First-principles data

| Compound | Symmetry | System | Functional | Remark | Result |
|---|---|---|---|---|---|
| rutile stannic oxide | - | Y_Sn center, +1 charge state, total spin 1, close to C2v | r2SCAN on HSE06 geometries | - | integrated spin density summed over all O sites 2.06 electrons; integrated spin density summed over all Sn sites -0.04 electrons; integrated spin density summed over all Y sites -0.01 electrons |
| tetragonal SrTiO3 | I4/mcm | W on Ti's site, charge +1, spin 1/2, about C1 symmetry | r2SCAN on HSE06 geometries | some of the distortion may be the host's own | integrated spin density summed over all O sites 0.10 electrons; integrated spin density summed over all Sr sites 0.02 electrons; integrated spin density summed over all Ti sites 0.58 electrons; integrated spin density summed over all W sites 0.30 electrons |